Computed values

r²SCAN gives MgNi5O8 in F-43m, #216 a magnetic moment of 0.1 μB/atom.
r²SCAN predicts that Sr2OsGeO6 in Fm-3m, #225 has a magnetic moment of 0.2 μB/atom.